Simulation summary

Crystal  Space group  Case  Method  Remark  Result
wurtzite GaN  P6_3mc, No. 186  Sc_Ga-N_i complex, charge +2, spin 1/2, about Cs symmetry, nucleus: N with 1 N at 1.18 Å, 1 Ga at 2.04 Å and 1 Sc at 2.37 Å, part of the defect and with the most spin, mean of 2 alike  hybrid DFT (HSE06)  -  principal ¹⁴N hyperfine value (smallest in size) -9.42 MHz; principal ¹⁴N hyperfine value (middle in size) -9.64 MHz; principal ¹⁴N hyperfine value (largest in size) 55.9 MHz; core-polarization part of the isotropic ¹⁴N hyperfine coupling -20.8 MHz
beta-Ga2O3  -  Sn_Ga-O_i complex, charge 0, spin 1/2, on the Ga site with 6 O at a mean 2.00 Å, about C1 symmetry, nucleus: Ga with 5 O at 1.83 to 2.22 Å, 2.22 Å from the atom with the most spin  r2SCAN on HSE06 geometries  this charge is never the stable one; the isotropic part lacks core polarization; in a test radical the isotropic part was over 25% off the all-electron value  isotropic ⁶⁹Ga hyperfine coupling a -61.7 MHz; axial ⁶⁹Ga hyperfine coupling b (A∥ = a + 2b) -1.48 MHz
wurtzite AlN  -  Ca_Al-V_N complex, spin-polarized, total moment 0 μB at charge state +2 and 1 μB at charge state +1  DFT (r2SCAN)  such energies were too low in their lab check  vertical emission energy if radiative (electron capture at charge +2) 2.91 eV; vertical photoionization energy (hole release from charge +2) 1.99 eV
4H-SiC (P63mc) with V on 1.56% of the Si sites (7.6×10²⁰ cm⁻³)  -  periodic array of neutral dopants, site beside 4 C (quasi-cubic), at the undoped r2SCAN lattice, site symmetry m, no spin-orbit coupling  LAK on r2SCAN geometries  not checked against measurements; another form is close in energy, and other methods may prefer it  magnetic moment per dopant 1 μB; magnetic moment on V 0.99 μB; magnetic moment on V's neighbors -0.09 μB
gas-phase reaction MoCl5 + Si(OH)(NH2)3 → Mo(OSi(NH2)3)Cl4 + HCl  -  second reactant: a molecular model of a silanol on nitride; surface modeled: silicon nitride  transition-state theory with Eckart tunneling on ωB97M-V//ωB97X-D3(BJ)  not checked against measurements; another of the model's groups binds in the highest saddle, which may lie too low; overstated, as the saddle lies below the reactants  log10 of the reaction probability per collision (100 °C, high-pressure limit) -2.4; log10 of the reaction probability per collision (200 °C, high-pressure limit) -3.5; log10 of the reaction probability per collision (300 °C, high-pressure limit) -4.3; log10 of the reaction probability per collision (400 °C, high-pressure limit) -4.7
In-Ga-Zn oxide (amorphous, 5:1:3 metal atomic ratio)  -  In atom (neighbours O at 2.11, 2.16, 2.17, 2.18, 2.29 and 2.30 Å; nearest metal Zn at 3.25 Å; 5.13 Å from the defect) at an O vacancy with one H 2.3 Å away (charge 0; as H on metal; the missing O was bonded to 3 In and 1 Zn; the metals nearest to the vacant site are In at 1.9 Å, In at 2.0 Å, In at 2.7 Å, Zn at 2.7 Å and In at 3.4 Å)  HSE06 on r2SCAN geometries  a learned potential made the glass; the structure isn't a minimum in HSE06; this form is never the stable one in HSE06  net s spin on the atom (in its PAW sphere) 0.003 electrons; net p spin on the atom (in its PAW sphere) 0.002 electrons; net d spin on the atom (in its PAW sphere) 0.001 electrons
amorphous oxide of Ga and Zn in the atomic ratio 2:1  -  O atom (bonded to 3 Ga; 3.48 Å from the defect) at an O vacancy (charge 0; the missing O was bonded to 3 Ga; nearest metals Ga at 1.4 Å, Ga at 1.9 Å, Ga at 2.7 Å, Zn at 3.2 Å and Ga at 3.5 Å)  DFT (r2SCAN)  such values missed their lab check; a learned potential made the glass; the sign means little, as η is near 1  quadrupole coupling C_Q of ¹⁷O 5.17 MHz; field-gradient asymmetry η 0.90
Ge(100)-(2×1):H,OH with one of each on every dimer and all OH along the same edge of the row  -  surface O atom (bonded to H and Ge, and to Zr of the adsorbate; 0.1 Å above the adsorbate-free surface's top heavy atom) beside reacted ZrCl4 (split into Cl3HOZr (with OH from the slab, on O) and Cl (on Ge)), adsorbed at a surface density of 0.78 × 10¹⁴ per cm²  r2SCAN+rVV10  other products may be lower  bond length O-H 0.97 Å; bond length O-Ge 1.87 Å; bond length O-Zr (to the adsorbate) 2.27 Å